First-principles data

Within ωB97M-V//ωB97X-D3(BJ), gaseous Pd(allyl) (name: (allyl)palladium) is found to have a C(2p) character of the attached electron's orbital in the anion's rearranged structure of 35 %, a Pd(4d) character of the attached electron's orbital in the anion's rearranged structure of 33 %, a Pd(5s) character of the attached electron's orbital in the anion's rearranged structure of 22 %, a weight of the added electron's orbital outside the occupied free-atom shells after rearrangement of the anion of 8 % and a r.m.s. radius of the captured electron's orbital in the anion after structural rearrangement of 2.1 Å. gaseous CoMe(CO)4 (name: tetracarbonyl(methyl)cobalt) was studied in ωB97M-V//ωB97X-D3(BJ), where its C(2p) character of the attached electron's orbital in the anion's rearranged structure equals 41 %, its O(2p) character of the attached electron's orbital in the anion's rearranged structure equals 22 %, its Co(3d) character of the attached electron's orbital in the anion's rearranged structure equals 13 %, its C(2s) character of the attached electron's orbital in the anion's rearranged structure equals 11 %, its weight of the added electron's orbital outside the occupied free-atom shells after rearrangement of the anion equals 8 % and its r.m.s. radius of the captured electron's orbital in the anion after structural rearrangement equals 2.2 Å. Within ωB97M-V//ωB97X-D3(BJ), gaseous CuCp(OH) (name: (cyclopentadienyl)(hydroxo)copper) is found to have a C(2p) character of the attached electron's orbital in the anion's rearranged structure of 65 %, a Cu(3d) character of the attached electron's orbital in the anion's rearranged structure of 31 % and a r.m.s. radius of the captured electron's orbital in the anion after structural rearrangement of 1.9 Å. gaseous BCl3(thf) (name: trichloro(tetrahydrofuran)boron) was studied in ωB97M-V//ωB97X-D3(BJ), where its C(2p) character of the attached electron's orbital in the anion's rearranged structure equals 86 %, its H(1s) character of the attached electron's orbital in the anion's rearranged structure equals 5 %, its O(2p) character of the attached electron's orbital in the anion's rearranged structure equals 5 % and its r.m.s. radius of the captured electron's orbital in the anion after structural rearrangement equals 1.7 Å.